Calculated properties

| formula | space group | system | theory | remark | result |
|---|---|---|---|---|---|
| wurtzite Ga0.67Sc0.33N(0001) film sandwiched between two Ta(110) electrodes under short-circuit boundary conditions | - | 8 cation planes thick, ordered alloy with zigzag chains of the rarer cation, bcc Ta strained to fit the film, single domain, planes counted from the interface that the polarization points away from | r²SCAN+rVV10 | not checked against measurements; the electrode is strained by up to 6.4%; an interface reacted | out-of-plane polar cation–anion displacement δz in cation plane 1 1.35 Å; out-of-plane polar cation–anion displacement δz in cation plane 2 0.57 Å; out-of-plane polar cation–anion displacement δz in cation plane 3 0.57 Å; out-of-plane polar cation–anion displacement δz in cation plane 4 0.58 Å; out-of-plane polar cation–anion displacement δz in cation plane 5 0.58 Å; out-of-plane polar cation–anion displacement δz in cation plane 6 0.60 Å |
| the reactant complex of the gas-phase protolysis WO(CH3O)2F2 + CH3OH → WO(CH3O)3F + HF | - | singlet | ωB97X-D3(BJ) | - | W–F distance (bond broken in the reaction) 1.92 Å; W-F MBO (bond broken on reaction) 0.86; H–O distance (bond broken in the reaction) 0.97 Å; H-O MBO (bond broken on reaction) 0.94; W-O internuclear distance for the bond formed in going from reactants to products 2.42 Å; tungsten-oxygen bond order from Mayer analysis for the bond that the reaction forms 0.23 |
| clean Si(111) 2×2, adatom/rest-atom reconstructed | - | surface Si atom (bonded to 2 Si, and to 2 O of the adsorbate; 0.4 Å above the adsorbate-free surface's top heavy atom) beside reacted acetylacetone (enol) (split into C5H7O2 (on Si) and H (on Si)), coverage 0.65 × 10¹⁴ cm⁻² | r²SCAN ΔSCF on r²SCAN+rVV10 geometries | the real surface's full reconstruction is left out; other products may be lower | Si 2p3/2 binding energy (referenced to the vacuum level of the adsorbate-free surface, calibrated to one measured line) 106.20 eV; Si 2p3/2 binding energy shift relative to the substrate peak 2.12 eV; initial-state contribution to the Si 2p3/2 core-level shift relative to the substrate peak 1.85 eV; relaxation contribution to the Si 2p3/2 chemical shift with respect to the substrate peak 0.27 eV |
| an As dangling bond (backed by two Ga) near the interface of Al2O3 on As-terminated GaAs(001) | - | 0.7 Å into the GaAs from interface 1, the upper As-terminated (001) face of GaAs against Al2O3, total charge +1, reaction: As-H → bare As + H in a nearby bond | HSE06 hybrid DFT | one path at one site in one model; the bonds that change differ from those named; not checked against measurements | relative energy of the final state, referenced to the neutral passivated site and a GaAs VBM hole 1.02 eV |
| gaseous SbO | - | name: antimony monoxide | binary-encounter-Bethe (BEB) theory on Hartree-Fock orbitals with an ωB97M-V threshold | this method missed its lab check | peak value of the total electron ionisation cross-section Q_ion 5.83 Å² |
| single Cl-for-O substitution in a low-density model of amorphous InGaZnO4 at 5.24 g/cm³ | - | in place of an O atom that was bonded to two Zn (1.99, 2.00 Å) and two In (2.05, 2.16 Å) | r2SCAN meta-GGA | a learned potential made the glass; not checked against measurements; one site in one model; includes a lasting rearrangement of the glass | Fermi level, counted upwards from the conduction band minimum, at which the ion takes two electrons and parts into a neutral O vacancy and a distant ion (charge +1) 0.54 eV |
| wurtzite GaN | P63mc | Sc on Ga's site next to interstitial N, charge +1, spin 1, about Cs symmetry, nucleus: N with 1 N at 1.26 Å, 2 Ga at 1.98 Å and 1 Sc at 2.59 Å, part of the defect, 1.26 Å from the atom with the most spin | DD-PBE0 on HSE06 geometries | - | ¹⁴N isotropic hyperfine coupling constant 9.68 MHz; ¹⁴N anisotropic hyperfine constant b (A∥ = a + 2b) 9.91 MHz; CQ(¹⁴N) 0.61 MHz; Voronoi spin population of the atom 0.720 electrons |
| amorphous Al2O3 with surface OH, after rearrangement | - | recoil ejection of H2O from the surface, COM kick to H2O along the outward normal, 1 O-Al bond to slab, group's O at depth 1.98 Å from topmost atom, A_cell = 1.11 nm², T = 0 K | r2SCAN meta-GGA | a learned potential made the glass | interatomic distance in the O–Al bond to the surface before momentum transfer 1.98 Å; mean O-H bond length within the group before the kick 0.99 Å; total Bader charge of the group before recoil -0.05 e; Bader effective charge of the struck oxygen atom before momentum transfer -1.41 e; average QTAIM charge of the Al atoms directly bonded to it before the impulse 2.52 e |
| a free-standing (001) film of 6 cation layers cut from antipolar orthorhombic (Pbca) ZrO2 | - | indexed on a 10.1 × 5.3 × 5.1 Å cell, at +1.5% biaxial strain, bare | r²SCAN+rVV10 | not checked against measurements; it may have no barrier to the lower form; only metastable | surface stress f along the 5.34 Å cell axis (f > 0 for tension) 0.41 N/m; surface stress perpendicular to the 5.34 Å cell edge (tensile positive) -3.13 N/m; shear surface stress abs(f12) (axis 1 along the 5.34 Å lattice vector) 0.01 N/m |
| a-InGaZnO (In:Ga:Zn = 1:1:2) | - | Ga atom (neighbours O at 1.81, 1.82 and 1.86 Å; nearest metal Ga at 2.85 Å; 1.35 Å from the defect) at an O vacancy with one H 3.4 Å away (charge 0; as H on metal; the missing O was bonded to 2 Ga and 1 Zn; the metals nearest to the vacant site are Ga at 1.3 Å, Ga at 2.0 Å, Zn at 2.6 Å, Zn at 3.1 Å and Zn at 3.4 Å) | r2SCAN meta-GGA | not checked against measurements; a learned potential made the glass; this method's Ga and In couplings were 30 to 70% too small in two measured radicals; the isotropic part lacks core polarization; this form is never the stable one in HSE06 | isotropic hyperfine parameter for ⁶⁹Ga 353 MHz; smallest-magnitude principal component of the ⁶⁹Ga HFC tensor 308 MHz; ⁶⁹Ga hyperfine principal value (intermediate in magnitude) 312 MHz; largest-magnitude principal value of the ⁶⁹Ga hyperfine tensor 438 MHz |
| Al–As bond cleavage in Al(OH)2(H2O)-AsH2 (a cluster model of AlAs) by H3PO4 in aqueous solution | - | pathway with the entering group first bound to the metal, at 1 M etchant with 3 more explicit waters | ωB97M-V/SMD//B3LYP-D4 | this method missed its lab check; includes the metal's uptake of water; the metal may hold too few waters | relative Gibbs energy of IM3 (bond unbroken, new non-aqua ligand on the metal center, separated reactants = 0, 25 °C) -68.1 kJ/mol; ΔG of the product complex vs. separated reactants (25 °C) -114.7 kJ/mol |
| gas-phase conversion of SiF4 to SiF3N(CH3)2 via protonolysis by HN(CH3)2 with release of HF | - | - | r²SCAN-D4//ωB97X-D3(BJ) | - | enthalpy change of the reaction at 298 K 69.1 kJ/mol |
| N_Si–H complex near the SiO2/Si(001) interface (model 2) | - | within non-crystalline SiO2, 0.8 Å from interface no. 1 | r2SCAN meta-GGA | one site in one model; includes a wider rearrangement of the stack; its rebonding leaves an atom further out short of a bond; its depth differs with its charge; not checked against measurements | binding energy Eb (> 0 if bound) with respect to the H interstitial 7.0 Å deep in Si, for EF at the Si VBM 2.20 eV; energy gained on trapping H from an interstitial site 7.0 Å deep in the Si with EF at Si midgap 2.96 eV |
| a shorted capacitor of polar (Pca21) HfO2 (001) between Ti-ended TiC(111) electrodes | - | 8 cation planes thick, rock-salt TiC strained to fit the film, abrupt single-domain model, polarization counted from cubic fluorite | LDA on r²SCAN+rVV10 geometries | the same calculation in r2SCAN+rVV10 missed its lab check; includes any change in the interface's bonding | change in electron Schottky barrier height on polarization reversal (P away from minus toward the electrode) 0.44 eV |
| non-crystalline ZnSnO3 | - | reaction Zn-O + NH3 → Zn-NH2 + H-O of one molecule with one Zn-O bond, at one 1.96 Å bond picked for a low product, with the attacked Zn bonded to 4 O, and the leaving O to 3 Zn and 1 Sn at angles of 98°, 109° and 148° to the bond | PBE0-D3(BJ) on r²SCAN+rVV10 geometries | not checked against measurements; a learned potential made the glass; other bonds change too; the search is unsure in glasses with a metal; includes a lasting rearrangement of the glass | energy of the pre-reaction complex relative to the gas-phase molecule and the bare glass 0.47 eV |
| zinc-blende InP | F-43m | C on P's site next to P on In's site, charge 0, spin 1/2, about Cs symmetry, nucleus: In with 4 P at 2.56 to 2.58 Å, 2.58 Å from the atom with the most spin | HSE06 hybrid DFT | - | Voronoi spin population of the atom 0.042 electrons; local s-channel spin population (PAW-sphere projection) 0.009 electrons; site-projected net spin of p character (PAW sphere) 0.017 electrons; integrated d spin density inside the atomic PAW sphere 0.007 electrons |
| H-terminated Ge(100)-(2×1) (one H per dimer atom) | - | etch step (*Ge)2(*GeH)GeH + F2(g) → (*Ge)2(*GeH)GeF + HF(g) (F2 replacing H), lateral cell size: 1.28 nm² | r²SCAN+rVV10 | this method missed its lab check on barriers; a lower path may exist; for an etchant aimed at that atom, though a free one may go elsewhere; no saddle was found; the molecule's second half may instead land elsewhere or escape | overall activation energy (maximum energy rise from any state to any later state, desorption included) 0.21 eV |
| 1T-HfS2 | P-3m1 | B on S's site | HSE06 hybrid DFT | not converged with the cell's size; an unsure finite-size correction | (5+/3+) CTL above the VBM 0.89 eV; (5+/3+) CTL below the CBM 0.97 eV |
| a 6-atom Au cluster on TiN(111), with a full layer of F in the places of the next N | - | lowest form found, unreacted with the surface | DFT (PBEsol) | the same calculation in r2SCAN+rVV10 missed its lab check; the intact adatom is only metastable; a larger cell may hold a lower, longer shape; an idealized termination | energy gain per atom on clustering of isolated adatoms (positive if clustering is favorable) 1.91 eV; single-atom removal energy, referenced to an isolated adatom on the surface 3.09 eV |
| baddeleyite-type hafnium oxide | - | Nb_{Hf}-N_{O} associate, charge +1, spin 1/2, on the O site with 3 Hf at a mean 2.08 Å, about C1 symmetry, nucleus: O with 1 Nb at 1.92 Å and 2 Hf at 2.15 to 2.23 Å, 2.65 Å from the atom with the most spin | HSE06 hybrid DFT | this charge is never the stable one | ¹⁷O A-tensor eigenvalue of smallest magnitude -3.54 MHz; ¹⁷O principal hyperfine coupling constant (middle by magnitude) -4.37 MHz; largest-magnitude principal value of the ¹⁷O hyperfine tensor -38.8 MHz; core-polarisation term of the isotropic ¹⁷O HFCC 9.83 MHz |
| gaseous MnCp(CO)2(NCMe) | - | name: (acetonitrile)dicarbonyl(cyclopentadienyl)manganese | ωB97M-V without VV10//ωB97X-D3(BJ) | not checked against measurements | α_iso (static, electronic) 21.3 Å^3 |
| A-type lanthanum oxide | - | O_{i}-Ge_{La} associate, charge +2, spin 1/2, about C1 symmetry, nucleus: O with 1 Ge at 1.77 Å and 3 La at 2.64 to 2.65 Å, 2.71 Å from the atom with the most spin | PBEsol on HSE06 geometries | - | isotropic part of the ¹⁷O hyperfine tensor -3.12 MHz; uniaxial hyperfine constant b of the oxygen-17 nucleus (A∥ = a + 2b) -5.11 MHz; e²qQ/h for ¹⁷O -5.66 MHz; Voronoi spin population of the atom 0.031 electrons |
| AlN (aluminum nitride) | - | Zn_{Al}-Ga_{Al} associate, charge 0, spin 1/2, about Cs symmetry, nucleus: N with 2 Al at 1.85 Å, 1 Ga at 1.95 Å and 1 Zn at 1.96 Å, 3.23 Å from the atom with the most spin | PBEsol on HSE06 geometries | - | ¹⁴N isotropic hyperfine coupling constant 2.70 MHz; ¹⁴N anisotropic hyperfine constant b (A∥ = a + 2b) 4.26 MHz; CQ(¹⁴N) 1.59 MHz; Voronoi spin population of the atom 0.085 electrons |
| α-cristobalite SiO2(101) with 4.9 single silanols per nm² | - | band of the symmetric C-H stretch of CH3 bonded to O (one mode per cell) at the reacting site after the step O-H* + SiMe3(OMe) → O-SiMe2(OMe)* + CH4, 1.6 nm² cell | r²SCAN+rVV10 | the product may have lower forms | average bond length for the stretching mode 1.093 Å; Cartesian spring constant between the bonded atoms along the internuclear axis 29.9 eV/Å² |
| substitutional Sb at a site 2.3 Å below the Ru(10-11) surface | - | - | rev-vdW-DF2 | this method missed its lab check on pure metals | substitution energy of Sb for Ru (Sb referenced to gas-phase SbH3 minus 3/2 H2, Ru to solid Ru) -0.27 eV; energy change on moving the impurity to this site from an equivalent site 4.4 Å below the surface 0.23 eV |
| orthorhombic Hf0.5Zr0.5O2 between TiN(111) electrodes | - | Ti atom (bonded to 4 N at 2.02 to 2.11 Å and 1 O at 2.11 Å; 3.0 Å from the defect's centre; in the electrode's outer plane that the polarization points towards) at a Ti vacancy (in the electrode's outer plane that the polarization points towards) in a stack | r2SCAN meta-GGA | one small model of the interface; atoms move off their sites; the stack's own moments are left out | Bader partial charge q of titanium (ground state) 1.48 e |
| elementary step Zn(C2H5)2* → Zn(C2H5)* + C2H5* on Mo(110) at an Cl precoverage of 8.0 nm⁻² | - | periodic surface cell of 1.12 square nanometres | r²SCAN+rVV10//rev-vdW-DF2 | the same calculation in rev-vdW-DF2 missed its lab check on clean surfaces' barriers; the saddle has no imaginary mode on a rigid slab; the layer rearranges into a higher form than its reference, and a lower one may exist | ETS − E(gas-phase reactant) -0.56 eV; difference in gas-referenced transition-state energy between the covered and clean surfaces (covered − clean) 1.37 eV |
| pristine Al(110) after an uptake of 4.4 Cl atoms nm⁻² | - | recoil ejection of Al from the surface, kick along the outward normal to Al, 7 Al-Al and 2 Al-Cl bonds to the surface, 2.12 Å below the highest atom, 0.90 nm² cell at 0 K, one trajectory at 10.26 eV recoil | r²SCAN molecular dynamics | - | kinetic energy of the aluminum atom's motion normal to the surface at 86.51 fs into the trajectory 1.08 eV; kinetic energy of the aluminum atom's motion normal to the surface at 106.32 fs into the trajectory 0.97 eV; kinetic energy of the aluminum atom's motion normal to the surface at 123.97 fs into the trajectory 0.82 eV; kinetic energy of the aluminum atom's motion normal to the surface at 147.08 fs into the trajectory 0.61 eV |
| W (tungsten) | Pm-3n | Sc dissolved | RPBE on r²SCAN geometries | the same calculation in r2SCAN missed its lab check on differences between solutes | equilibrium Ea for diffusion via vacancies, from the ground-state site 6.22 eV |
| MoSi2 (molybdenum disilicide) | I4/mmm | substrate-free layer, 1.19 nm thick, parallel to the (101) plane, conduction along [1-1-1] at 300 K, slab of 12 atomic layers cleaved to leave Si 0.99 Å above the underlying Mo plane on each face, ordered array of 7.4 Cl adatoms per nm² on the upper face | PBEsol on rescaled r²SCAN geometries | not checked against measurements; the adsorbed atoms are so close that they probably repel and overlap | Sharvin conductance per width GSh/W at a Fermi-level offset of -0.2 eV 3.44 G₀/nm; Sharvin conductance per width GSh/W at a Fermi-level offset of -0.1 eV 3.66 G₀/nm; Sharvin conductance per width GSh/W at a Fermi-level offset of +0.1 eV 3.03 G₀/nm; Sharvin conductance per width GSh/W at a Fermi-level offset of +0.2 eV 2.61 G₀/nm |
| InN:Te (P63mc, [Te] = 2.0×10²¹ cm⁻³, 6.25% of N sites) | - | periodic neutral impurities, r2SCAN lattice of the undoped host, spin-orbit coupling neglected | HSE06 on r²SCAN geometries | this method missed its lab check | calculated carrier-induced bandgap shift at matched electron density (undoped host, uniform neutralising background) -0.182 eV; increase in the optical gap ΔEg,opt (undoped host, equal electron density in jellium) 2.281 eV; m*e,opt of the undoped host at matched carrier density with jellium compensation 0.514 m_0; unscreened ωp of the jellium-compensated pristine host at equal electron concentration 2.32 eV |
| reaction Al(CH3)2Cl* → Al(CH3)Cl* + CH3* on Al/Sc-terminated Al3Sc(111) precovered with 2.5 (MeCp) per nm² | - | periodic surface cell of 2.03 square nanometres | RPBE//rev-vdW-DF2 | the surface itself rearranges; the layer rearranges into a higher form than its reference, and a lower one may exist; may include a further rebuilding of the surface; any barrier to entering the layer is left out | ETS − E(gas-phase reactant) 1.30 eV |